## Al2MoO6 in No. 136, gap: HSE06, wavelength: 589, thickness: 500
r2SCAN with independent particles and HSE06's gap, where absorption reaches 1 per μm results
remark: 0.91 eV above the gap
E(α = 1 μm⁻¹): 3.12 eV

## BaCuSeF in P4/nmm, gap: HSE06, wavelength: 589, thickness: 500
r2SCAN with independent particles and HSE06's gap, where absorption reaches 1 per μm results
E(α = 1 μm⁻¹): 2.83 eV